First-principles data

| Crystal | Symmetry | Case | Functional | Remark | Fermi contact term for ⁶⁹Ga [MHz] | Ga-69 dipolar hyperfine constant A_dip (A∥ = A_iso + 2A_dip) [MHz] |
|---|---|---|---|---|---|---|
| wurtzite gallium mononitride | P6_3mc, No. 186 | Mn(Ga) defect, charge -1, spin 5/2, about C3v symmetry, nucleus: Ga with 4 N at 1.91 to 1.97 Å, 3.18 Å from the atom with the most spin, mean of 3 alike | HSE06 | the isotropic part lacks core polarization | 7.51 | 0.59 |
| beta-Ga2O3 | C2/m | N on O's site next to a vacancy of Ga, charge +3, spin 1/2, on the Ga site with 4 O at a mean 1.84 Å and the O site with 3 Ga at a mean 1.91 Å, about Cs symmetry, nucleus: Ga with 5 O at 1.89 to 2.05 Å, 3.52 Å from the atom with the most spin, mean of 2 alike | r²SCAN on HSE06 geometries | the isotropic part lacks core polarization; in a test radical the isotropic part was over 25% off the all-electron value | 16.4 | 1.58 |